Computed values

| Compound | Symmetry | Case | Functional | Remark | Result |
|---|---|---|---|---|---|
| TiNbAl6(010) surface | #12 | 9.5 Å thick | DFT (PBEsol) | - | E_vac − E_F 4.41 eV |
| BeHgS2 | #160 | aluminum substitutional on mercury (AlHg), 1-in-13 replacement | r²SCAN+SOC | doubtful: it includes the strain energy of another functional's geometry | ΔE_sub -1.63 eV |
| Ba2SnBiO6 | #225 | neutral missing barium atom (VBa), simulation box of 40 atoms | HSE06 hybrid DFT | doubtful | D(E) averaged from about 0.4 eV below to about 0.4 eV above E_F 0.069 states/eV per atom |
| CaNi2F6 | #12 | - | CHGNet 0.3.0+D3(BJ) (machine-learned potential) | - | cell volume per atom 12.8 Å³ per atom |
| Pd9Cu2Zn | P4/mmm | - | SOGGA | - | D(E) averaged from about 0.4 eV below to about 0.4 eV above E_F 0.938 states/eV per atom |
| Zr3PdAu2Zn3 | P-62m | - | HSE06 hybrid DFT | - | D(E) averaged from about 0.4 eV below to about 0.4 eV above E_F 0.514 states/eV per atom |
| V11Mo(001) surface | #71 | 19.0 Å thick | HSE06 hybrid DFT | doubtful: it includes the strain energy of another functional's geometry | surface energy σ 2.78 J m-2 |
| HfZrPtTe6 | #156 | neutral missing zirconium atom (VZr), simulation box of 36 atoms | MS0 | - | D(E) averaged from about 0.4 eV below to about 0.4 eV above E_F 0.352 states/eV per atom |
| Ni6Ge2Si | P-62m | (10-10) surface, 16.7 Å film | r2SCAN meta-GGA | - | D(E) averaged from about 0.2 eV below to about 0.2 eV above E_F 0.430 states/eV per atom |
| B20 NiSi | #198 | - | optB88-vdW | - | D(E) averaged from about 0.4 eV below to about 0.4 eV above E_F 0.351 states/eV per atom |
| V5Co8(10-11) surface | #166 | 11.8 Å thick | DFT (PBEsol) | doubtful | surface energy σ 3.10 J m-2 |
| Ca3Au2Zn2Sb4 | P-3m1 | Mg substituting for Ca (12-fold site), 1 in 9 | HSE06 hybrid DFT | - | D(E) averaged from about 0.4 eV below to about 0.4 eV above E_F 0.096 states/eV per atom |
| InAl3P3As | Cm | - | HSE06 hybrid DFT | - | min. internuclear distance 2.351 Å |
| ZrNbMn4 | F-43m | neutral Nb-on-Mn antisite, 24-atom cell | r2SCAN meta-GGA | - | D(E) averaged from about 0.4 eV below to about 0.4 eV above E_F 0.811 states/eV per atom; spin polarisation in the vicinity of the Fermi level 25.01 %; net μ_spin per cell 20.53 μB; maximum local spin moment 2.154 μB |
| MgZnSe2 | I-42d | (110) surface, 8.2 Å film | HSE06 hybrid DFT | - | calculated energy band gap 3.36 eV |
| ZnTe | F-43m | Si substituting for Te, 1 in 16 | r2SCAN meta-GGA | - | lattice parameter a 6.079 Å; ⟨d⟩ from the doped site to its 4 NNs 2.397 Å; change in cell volume per atom -1.705 % |
| KBiSTe | #160 | - | DFT (PBEsol) | doubtful | harmonic mean of the directional hole effective masses 0.340 m_e |
| Sc2BiSbTe6 | Cm | - | PET-OMAD-S+D3(BJ) (machine-learned potential) | - | cell volume per atom 28.9 Å³ per atom |
| YTiF6(001) surface | #225 | 12.4 Å thick | SevenNet-0 (machine-learned potential) | - | surface energy σ 0.57 J m-2 |
| Y3PtIn3Sn2 | #189 | - | HSE06 hybrid DFT | - | D(E) averaged from about 0.2 eV below to about 0.2 eV above E_F 0.480 states/eV per atom |
| β-Al2TiO5 | - | iridium substitutional on aluminum (IrAl), 1-in-12 replacement | HSE06 hybrid DFT | - | calculated largest spacing between adjacent energy levels near the Fermi level 2.944 eV; calculated energy of the lowest unoccupied state relative to the highest occupied state 2.944 eV |
| Ni3Cu4(001) surface | #12 | 15.6 Å thick | r²SCAN+rVV10 | doubtful: it includes the strain energy of another functional's geometry | surface energy σ 2.41 J m-2 |
| Ba2SH2(11-20) surface | #164 | 8.9 Å thick | HSE06 hybrid DFT | - | E_vac − E_VBM 4.41 eV |
| Sc4Ru3Si(110) surface | #123 | 9.1 Å thick | optB88-vdW | doubtful: it includes the strain energy of another functional's geometry | surface energy σ 1.90 J m-2 |